Simulation summary

formula  symmetry  method  result
Cl$_{2}$CrF$_{4}$Rb$_{2}$  No. 139  r2SCAN+U  atomic volume 20.6 Å³/atom
Rb3Pu2O7  I4/mmm  r²SCAN  magnetic moment per atom 0.00 μ_B/atom
HfPdCu2  Pmmn  r²SCAN  ⟨V$_{Bader}$⟩(Hf) 12.9 Å3; ⟨V$_{Bader}$⟩(Pd) 18.2 Å3; ⟨V$_{Bader}$⟩(Cu) 13.7 Å3
Tl3PrTm2Se6  C2/m  r2SCAN+rVV10 shifted to the HSE06 gap  RI at 589 nm (along b) 2.97; RI at 589 nm (along a) 2.97; refractive index at 589 nm normal to the ab plane 3.07
strontium titanium tantalum oxide (Sr$_{4}$Ti$_{3}$TaO$_{12}$)  No. 229  r2SCAN+U  atomic volume 12.3 Å³/atom
BrCl$_{5}$Rb$_{6}$  No. 12  r2SCAN+rVV10  Rb 4p electron count per atom (filled states) 6.0; centre of gravity of the occupied Rb 4p states with respect to the top of the valence band -8.37 eV; Br 4p electron count per atom (filled states) 5.8; centre of gravity of the occupied Br 4p states with respect to the top of the valence band -0.12 eV; Cl 3p electron count per atom (filled states) 5.8; centre of gravity of the occupied Cl 3p states with respect to the top of the valence band -0.52 eV
La$_{3}$STe$_{2}$  No. 164  r2SCAN+rVV10  C$_{11}$ 107 GPa; C$_{12}$ 36.0 GPa; C$_{13}$ 58.3 GPa; C$_{33}$ 88.3 GPa; C$_{44}$ 55.5 GPa; C$_{14}$ 28.0 GPa
GdNi2As2  I4/mmm  r²SCAN  formation energy -0.82 eV/atom
AgC$_{2}$CaO$_{6}$  No. 15  HSE06  calculated band gap E$_{g}$ 1.50 eV
TaPd2Au2  C2/m  r²SCAN  C$_{46}$ -2.3 GPa
Na2CeUTe4  P2/m  HSE06  calculated band gap E$_{g}$ 1.31 eV
PdSnS4  P2/m  r2SCAN+rVV10  formation energy -0.39 eV/atom